Calculated properties

Ge3Si3N8 [C2], +0.5% uniaxial strain along [100]; DFT (PBE) (remark: doubtful); hole mass (harmonic mean over directions): 1.422 m_e
SnGeSe2 [Pmn21]; WC; hole mass (harmonic mean over directions): 0.218 m_e
orthorhombic Li2Sn2O5 [Ccc2]; PBE+D3(BJ); hole mass (harmonic mean over directions): 3.284 m_e
rhombohedral ordered AlP0.75As0.25 [R3m], +2.25% shear strain between [1-100] and [0001]; BLYP; hole mass (harmonic mean over directions): 0.339 m_e; energy relative to the unstrained cell: 1.512 meV/atom; shear stress: 0.955 GPa
NaCdBO3 [C2/c], on the lattice of NaMgBO3; DFT (r2SCAN); hole mass (harmonic mean over directions): 1.358 m_e
Ge2SiN4 [Pm]; DFT (r2SCAN) (remark: doubtful); hole mass (harmonic mean over directions): 6.239 m_e
rhombohedral GaAl6As7 [R3m], +3.38% shear strain between [0001] and [1-100]; DFT (PBE); hole mass (harmonic mean over directions): 0.204 m_e; energy relative to the unstrained cell: 3.036 meV/atom; shear stress: 1.233 GPa
trigonal LaYAl2O6 [P-3m1]; DFT (r2SCAN); hole mass (harmonic mean over directions): 1.775 m_e